Simulation summary

Q: What does r2SCAN give for KAlSTe (Pmm2)?
A: The lattice constant a is 3.895 Å, the lattice constant b is 4.246 Å, the lattice constant c is 7.777 Å, the density is 2.914 g/cm³, the mean distance to the nearest neighbour is 2.585 Å and the shortest distance from K to its first shell of neighbours is 3.067 Å.

Q: What does PBE+D3(BJ) give for NbW3Se8 (Imm2) (-2% biaxial strain in the (010) plane)?
A: The lattice constant a is 3.251 Å, the lattice constant b is 25.51 Å, the lattice constant c is 5.631 Å, the density is 9.077 g/cm³, the mean distance to the nearest neighbour is 2.532 Å and the shortest distance from Se to its first shell of neighbours is 2.524 Å.

Q: What does PBE give for 27R-SiC (-1.5% [1-100] uniaxial strain)?
A: The lattice constant a is 3.062 Å, the lattice constant c is 68.43 Å, the density is 3.206 g/cm³, the mean distance to the nearest neighbour is 1.879 Å, the shortest distance from C to its first shell of neighbours is 1.878 Å and the longest distance from C to its first shell of neighbours is 1.903 Å.
When unstrained SiC (27R, R3m) is measured, a = 3.08, c = 68 Å and the density is 3.21 g/cm³.

Task: estimate the PBEsol result for Au2PdSn (Fm-3m).
Answer: lattice constant a 6.540 Å, density 14.70 g/cm³ and mean distance to the nearest neighbour 2.832 Å

Q: What does PBEsol give for CuZr (Cm) (biaxially strained by -1.5% in the (010) plane)?
A: The lattice constant a is 6.339 Å, the lattice constant b is 8.282 Å, the lattice constant c is 5.222 Å, the density is 7.739 g/cm³, the mean distance to the nearest neighbour is 2.616 Å and the shortest distance from Zr to its first shell of neighbours is 2.651 Å.
Experiment gives unstrained CuZr (amorphous) a density of 7.3 g/cm³ (metallic glass).

Q: What does PBEsol give for Ge3Si3N8 (P-6)?
A: The lattice constant a is 7.835 Å, the lattice constant c is 2.995 Å, the density is 4.320 g/cm³, the mean distance to the nearest neighbour is 1.766 Å, the shortest distance from N to its first shell of neighbours is 1.736 Å and the longest distance from N to its first shell of neighbours is 1.856 Å.

Q: What does PBE+D3(BJ) give for W3MoS4Se4 (Pm) (+1.5% uniaxial strain along [010])?
A: The lattice constant a is 5.547 Å, the lattice constant b is 3.264 Å, the lattice constant c is 12.47 Å, the density is 8.031 g/cm³, the mean distance to the nearest neighbour is 2.444 Å and the shortest distance from Se to its first shell of neighbours is 2.519 Å.

Task: estimate the PBEsol result for ScCrH2 (Pmmm).
Answer: lattice constant a 2.972 Å, lattice constant b 3.182 Å, lattice constant c 4.233 Å, density 4.105 g/cm³, mean distance to the nearest neighbour 1.813 Å and shortest distance from H to its first shell of neighbours 1.757 Å